First-principles data

With r2SCAN+rVV10, we obtain for a loss peak (mostly the C-H stretch of CH bonded to two C and Ru) in the infrared difference spectrum (after less before, reacting groups only, field normal to the surface, 20 cm-1 line width) of the step O-Ru(EtCp)* + N2H4 → O-Ru(NHNH2)* + EtCpH (earlier: Ru(EtCp)(dmpd) binds at O-H and loses dmpd as Hdmpd; dmpd = 2,4-dimethylpentadienyl) on α-cristobalite SiO₂(101) slab bearing 4.9 single silanols (≡Si-OH) per square nanometer of surface (1.6 nm² surface cell) (remark: not checked against measurements; the product may have lower forms) an IIR lost per cell (one line of equal height) of 2.4 km/mol.